Simulation summary

According to HSE06-D3//r²SCAN+rVV10, atomic H adsorbed on α-cristobalite SiO2(101) with 4.9 single silanols per nm² (surface coverage 0.61 /nm²) (remark: the same calculation in r2SCAN+rVV10 missed its lab check) has an adsorption energy (negative if bound) of -0.04 eV and an adsorption energy (against half a free H2 molecule) of 2.22 eV.
At the r²SCAN ΔSCF on r²SCAN+rVV10 geometries level, a Ge atom (in GeH3; bonded to 3 H, and to 3 Cu of the surface) of reacted GeH4 (split into GeH3 (on Cu) and H (on Cu)) on clean Cu(111) (at a coverage of 1.14/nm²) (remark: not checked against measurements; a 3p hole stands in for the 3d one; other products may be lower) shows a core-level Ge 3d5/2 binding-energy shift (relative to Ge bonded to 4 H in gaseous GeH4, after adding the adsorbate-free surface's work function) of -2.71 eV, an initial-state part of the Ge 3d5/2 shift (relative to Ge bonded to 4 H in gaseous GeH4, after adding the adsorbate-free surface's work function) of 0.71 eV and a final-state (screening) part of the Ge 3d5/2 shift (relative to Ge bonded to 4 H in gaseous GeH4, after adding the adsorbate-free surface's work function) of -3.42 eV.
At the DFT-HSE06 level, Lu- and Nb-codoped o-ZrO$_2$ (Pca2₁), Lu at 6.25% and Nb at 6.25% of the cation sublattice (cell and ions relaxed to zero stress, single Zr$_{28}$Lu$_2$Nb$_2$O$_{64}$ SQS cell) (remark: not checked against measurements) shows a mean optical permittivity of 4.71.
According to ωB97X-D3(BJ), gaseous Ta(O)H2⁻ (singlet, anion of: dihydridooxotantalum) (remark: a ground state's spin is unsure) has a Hirshfeld charge on the Ta atom of -0.03 e, a Hirshfeld charge on the O atom of -0.50 e and a Hirshfeld charge on each H atom of -0.24 e.